| formula | case | functional | remark | theoretical mean energy of the second-lowest minority-spin Cd p level in the gap (above the valence band edge) [eV] | theoretical bottom of the second-lowest minority-spin Cd p level in the gap (above the valence band edge) [eV] | theoretical top of the second-lowest minority-spin Cd p level in the gap (above the valence band edge) [eV] | filling of the second-lowest minority-spin Cd p level in the gap [%] | share on Cd of the second-lowest minority-spin Cd p level in the gap [%] |
|---|---|---|---|---|---|---|---|---|
| P63mc 4H-SiC with 1.56% substitution of C by Cd (7.6×10²⁰ cm⁻³) | periodic array of neutral dopants, site beside 4 Si (hexagonal), at the undoped r2SCAN lattice, site symmetry 3m, no spin-orbit coupling | HSE06 on r²SCAN geometries | not checked against measurements | 3.11 | 3.07 | 3.18 | 0.0 | 27 |